{"compound": "SrBi2NiSe5", "space_group": "P4/mbm", "method": "r²SCAN", "volume [Å³ per atom]": 28}
{"compound": "Sr3VSb3", "space_group": "Cmce", "method": "r²SCAN", "volume [Å³ per atom]": 36}
{"compound": "Bi2PdHfO6", "space_group": "P2_1/c", "method": "r2SCAN+rVV10", "density [g/cm³]": 9.49, "energy above competing phases [meV/atom]": 14, "cohesive energy [eV/atom]": 5.28}
{"compound": "Sb(TeO3)Cl", "space_group": "R32", "method": "HSE06", "calculated band gap [eV]": 3.9}